compound	space group	case	method	remark	result
body-centered cubic Mo	-	(110)-oriented surface, 15.6 Å film	PW91	-	density of states within about 0.2 eV of the Fermi level 0.806 states/eV per atom
CoCu	P-3m1, No. 164	(10-10)-oriented surface, 6.5 Å film	DFT-PBE	-	density of states within about 0.2 eV of the Fermi level 0.766 states/eV per atom; spin polarisation near the Fermi level -60.16 %; largest spin moment on one atom 1.745 μB
HfSe	P-6m2	(11-20) surface, 3.5 Å film	rSCAN	-	density of states within about 0.2 eV of the Fermi level 1.168 states/eV per atom
WReSe4	P-1, No. 2	nanosheet, 1 layer	DFT-PBE	-	density of states within about 0.2 eV of the Fermi level 0.243 states/eV per atom
Ba2InBi	Amm2, No. 38	(010)-oriented surface, 5.3 Å film	PW91	-	density of states within about 0.2 eV of the Fermi level 1.542 states/eV per atom
VSe	P63/mmc, No. 194	(10-10)-oriented surface, 15.8 Å film	DFT-PBE	-	density of states within about 0.2 eV of the Fermi level 0.983 states/eV per atom; spin polarisation near the Fermi level 52.64 %; largest spin moment on one atom 1.845 μB
B20 NiSi	P213, No. 198	-	DFT-PBEsol	-	density of states within about 0.2 eV of the Fermi level 0.327 states/eV per atom
arsenopyrite-type CoSb2	-	(001)-oriented surface, 11.5 Å film	DFT-r2SCAN	-	density of states within about 0.2 eV of the Fermi level 0.403 states/eV per atom
rocksalt CrTe	-	(001)-oriented surface, 14.3 Å film	r²SCAN+rVV10	-	density of states within about 0.2 eV of the Fermi level 0.458 states/eV per atom; spin polarisation near the Fermi level 100 %; largest spin moment on one atom 4.014 μB
FeSe	-	(10-10)-cut slab, about 10 Å thick	DFT-PBE	-	density of states within about 0.2 eV of the Fermi level 1.073 states/eV per atom; spin polarisation near the Fermi level -37.05 %; largest spin moment on one atom 2.212 μB
Mo2Cr	I4/mmm, No. 139	(110)-oriented surface, 6.5 Å film	WC	doubtful	density of states within about 0.2 eV of the Fermi level 1.098 states/eV per atom
HfNi2Sb	P63/mmc	-	RPBE	-	density of states within about 0.2 eV of the Fermi level 0.681 states/eV per atom
Ge3Si2C	Imm2, No. 44	(100)-oriented surface, 5.5 Å film	DFT-r2SCAN	-	density of states within about 0.2 eV of the Fermi level 0.341 states/eV per atom
RuCoCu2	P3m1, No. 156	-	DFT-r2SCAN	-	density of states within about 0.2 eV of the Fermi level 0.653 states/eV per atom; mean Fermi velocity 4.279 10⁵ m/s; spin polarisation near the Fermi level 16.66 %; largest spin moment on one atom 1.888 μB
MnCoPdNi	Pmm2, No. 25	(110)-oriented surface, 4.3 Å film	AM05	-	density of states within about 0.2 eV of the Fermi level 1.126 states/eV per atom; spin polarisation near the Fermi level -62.24 %; largest spin moment on one atom 3.696 μB
Nb3CN2	Immm, No. 71	(010)-oriented surface, 8.8 Å film	DFT-PBEsol	-	density of states within about 0.2 eV of the Fermi level 0.468 states/eV per atom
VMoH	Cm, No. 8	(010)-oriented surface, 6.3 Å film	DFT-PBEsol	-	density of states within about 0.2 eV of the Fermi level 0.714 states/eV per atom
ordered PtSSe0.5Te0.5	P3m1, No. 156	-	DFT (LDA)	-	density of states within about 0.2 eV of the Fermi level 0.273 states/eV per atom
CaAg	Cmcm, No. 63	-	r²SCAN+rVV10	-	density of states within about 0.2 eV of the Fermi level 0.552 states/eV per atom; mean Fermi velocity 5.714 10⁵ m/s
petříčekite (CuSe2)	-	(010)-oriented surface, 12.2 Å film	DFT-PBEsol	-	density of states within about 0.2 eV of the Fermi level 0.532 states/eV per atom
ordered Hf0.5Ti0.5Si	P21/m, No. 11	(010)-oriented surface, 5.5 Å film	DFT-PBEsol	-	density of states within about 0.2 eV of the Fermi level 0.517 states/eV per atom
Co3Al4	C2/m	(001) surface, 13.5 Å film	DFT-PBEsol	-	density of states within about 0.2 eV of the Fermi level 0.983 states/eV per atom
fcc Co	-	(111)-oriented surface, 16.2 Å film	DFT (LDA)	-	density of states within about 0.2 eV of the Fermi level 1.097 states/eV per atom; spin polarisation near the Fermi level -70.16 %; largest spin moment on one atom 1.718 μB
RuFe2Pd	P4/mmm	(110) surface, 4.2 Å film	DFT-PBEsol	not the ground state	density of states within about 0.2 eV of the Fermi level 1.527 states/eV per atom; spin polarisation near the Fermi level 0.86 %; largest spin moment on one atom 3.048 μB
TaGeSi	Fdd2, No. 43	(010)-oriented surface, 4.4 Å film	DFT-PBE	-	density of states within about 0.2 eV of the Fermi level 0.539 states/eV per atom
NiIn2	I4/mcm	-	DFT-PBEsol	doubtful	density of states within about 0.2 eV of the Fermi level 0.438 states/eV per atom
IrPt	Pmmn, No. 59	(010)-oriented surface, 7.7 Å film	DFT-r2SCAN	-	density of states within about 0.2 eV of the Fermi level 1.284 states/eV per atom
VMoN2	P-6m2, No. 187	-	DFT (LDA)	-	density of states within about 0.2 eV of the Fermi level 0.378 states/eV per atom; mean Fermi velocity 3.845 10⁵ m/s
MoN	P63/mmc, No. 194	(10-10)-oriented surface, 9.8 Å film	DFT-r2SCAN	-	density of states within about 0.2 eV of the Fermi level 0.461 states/eV per atom
1T-TaSe2	-	nanosheet, 3 layers	DFT-r2SCAN	-	density of states within about 0.2 eV of the Fermi level 0.481 states/eV per atom
ScNbSiGe	Pmc21, No. 26	-	DFT-PBE	-	density of states within about 0.2 eV of the Fermi level 0.256 states/eV per atom
SnMoS4	Pmmn, No. 59	nanosheet, 2 layers	DFT-PBE	-	density of states within about 0.2 eV of the Fermi level 0.368 states/eV per atom